First-principles data

We ran TM on CaRhGa3 [I4mm] and found that its N(E) within ~0.4 eV of EF is 0.480 states/eV per atom. When Teᵢ[0] in CsTe₂O₆ [Fd3̄m, no. 227] (36-atom cell, from the pure elements) is calculated with HSE06 (remark: doubtful: it includes the strain energy of another functional's geometry), the energy of formation is 2.38 eV. We ran r2SCAN-L on BeCd₃Se₄ [P4̄3m, no. 215] and found that its formation energy is -0.71 eV per atom. We ran r2SCAN on the (112̄0) surface of Ru₅Pt [P6̄m2, no. 187] (6.8 Å film) and found that its mean distance to the closest neighbouring atom is 2.547 angstrom, its film thickness measured between the outermost atomic centers is 5.394 angstrom and its shortest nearest-neighbor distance is 2.472 angstrom. We ran HISS+SOC on the (112̄0) surface of BaNiF₆ [R3̄m, no. 166] (3.7 Å film) and found that its computed Eg (direct) is 5.146 eV. When V_Se[0] (next to 4 In and 2 Sn) in InSn₃Se₄ [P4/mmm, no. 123] (32-atom cell) is calculated with optPBE-vdW, the N(E) within ~0.4 eV of EF is 0.232 states/eV per atom. When the (112̄0) surface of TaFeB₄ [P6/mmm, no. 191] (4.6 Å film) is calculated with PBEsol, the workfunction is 4.98 eV. We ran HSE06 on the (100) surface of TiTa₂Ge₂ [P4/mbm, no. 127] (10.1 Å film) and found that its N(E) within ~0.2 eV of EF is 0.510 states/eV per atom.